DFT results

geikielite (TiMgO3) (R-3), (0001) face, 13.9 Å thick
functional: r²SCAN+rVV10
electron affinity: 1.98 eV

(010) NiFeB2 surface (Pmn2_1), 10.2 Å thick
functional: BLYP
density of states within about 0.2 eV of the Fermi level: 0.912 states/eV per atom

wurtzite CdS (P6_3mc)
functional: PBE+D3(BJ)
formation energy: -0.70 eV per atom
experiment: formation enthalpy -161.9 kJ/mol (hexagonal)

Ag, (0001)-oriented film, ~14 Å thick, outermost Ag replaced by Ni
functional: PW91
density of states within about 0.2 eV of the Fermi level: 1.182 states/eV per atom
spin polarisation near the Fermi level: -71.52 %

(111) TaCs2Cl6 surface (Fm-3m), 18.4 Å thick
functional: r²SCAN
work function: 3.20 eV

ordered Ge0.25Si0.75O2 (C2), N replacing O (NO) (site 2 of 4), 6.25% N doping
functional: GGA-PBE
lattice constant a: 7.245 Å
lattice constant b: 7.265 Å
lattice constant c: 7.073 Å
mean distance from the doped site to its 2 nearest neighbours: 1.781 Å
change in volume per atom: 0.935 %

(100) CuScP2 surface (P4/nmm), 5.4 Å thick
functional: MACE-MPA-0 (machine-learned potential)
surface energy: 1.37 J/m²

ordered In0.4Al0.6Sb0.4As0.6 (Cm), Te replacing Sb (TeSb) (next to 1 Al and 3 In), sublattice concentration 1/6
functional: revTPSS
remark: doubtful: it includes the strain energy of another functional's geometry
substitution energy: -0.01 eV

Bi2Li9Sb (Immm)
functional: GGA-PBE
hole mass (harmonic mean over directions): 0.221 m_e
energy of mixing from Li3Sb and Li3Bi in the Fm-3m structure: 0.933 meV/atom

(100) ordered AgTiSi0.5Ge0.5 surface (Pmn2_1), 3.8 Å thick
functional: r²SCAN
density of states within about 0.2 eV of the Fermi level: 0.753 states/eV per atom

ordered Sn0.5Si0.5SSe (Pm), neutral vacancy on the S sublattice (VS) (next to 2 Si and 1 Sn), 24-atom host supercell, chemical potentials taken from the elemental phases
functional: LAK
remark: doubtful: it includes the strain energy of another functional's geometry
formation energy: 1.26 eV

(001) ZnMg2O3 surface (Immm), 4.5 Å thick
functional: PET-OMat-S (machine-learned potential)
surface energy: 2.15 J/m²

HfTiMo2Si4 (C2/m), neutral B interstitial, 32-atom cell, from the pure elements
functional: AM05
remark: doubtful: it includes the strain energy of another functional's geometry
formation energy: 0.33 eV

(100) HfO2 surface (Pca2_1), 7.9 Å thick
functional: GGA-PBE
ionization potential: 7.05 eV

Sn5MgO6 (Pm), two-dimensional crystal, 2-layer
functional: DFT-LDA
remark: doubtful
electron affinity: 3.21 eV

ordered NbAs1.5P0.5 (C2/m)
functional: GGA-PBE
volume: 17.9 Å³ per atom